baddeleyite-type hafnium(IV) oxide, H–Al complex (H_i–Al_Hf), charge +1, spin 1/2, about C1 symmetry, nucleus: O with 3 Hf at 2.05 to 2.15 Å, 2.61 Å from the atom with the most spin; DD-PBE0 on HSE06 geometries (remark: a lower, rearranged state exists; the sign means little, as η is near 1); e²qQ/h for ¹⁷O: -0.82 MHz